First-principles data

Calculations on Y2CoVN4 (P21/c) (no spin) with DFT-r2SCAN yield an atomic volume of 11.9 Å^3/atom. Calculations on CuScO3 (R3c) with r²SCAN+U yield an atomic volume of 10.4 Å^3/atom.